{"compound": "Hf2O8TiZr", "space_group": "I-4, tetragonal", "method": "GGA-PBE", "remark": "doubtful: it includes the strain energy of another functional's geometry", "energy of mixing from HfZrO4 and HfTiO4 in the I41/a structure [meV/atom]": 1.305}